Computed values

Formula  System  Functional  Remark  Integrated IR absorption intensity per cell, polarised along the surface normal [km/mol]
OH-terminated amorphous SiO2 (4.1 OH nm⁻²)  band of the antisymmetric C-H stretch of CH3 bonded to N (mixed with the symmetric C-H stretch of CH3 bonded to C; 7 modes per cell) at the reacting site after the step O-H* + Hf(NEtMe)4 → O-Hf(NEtMe)3* + HNEtMe, 1.5 nm² surface cell  r2SCAN+rVV10  not checked against measurements; one small patch, and a learned potential made the glass; the product may have lower forms  24
Si(001)-(2×1) slab with the remaining surface sites passivated by chlorine  band of the Si-H stretch of SiH bonded to three Si (one mode per cell) at the reacting site after the step H2Se(g) → SeH* + H* (at the two atoms of one dimer (bare Si and bare Si)), 2.4 nm² surface cell  rev-vdW-DF2  not checked against measurements; the product may have lower forms  2.9
β-Si3N4(0001) with surface densities of 6.0 nm⁻² for NH2 and 6.0 nm⁻² for NH  band of the bend of NH bonded to two Si (2 modes per cell) at the reacting site before the step Mo(CO)6 → Mo(CO)5* + CO, 1.5 nm² surface cell  rev-vdW-DF2  not checked against measurements  18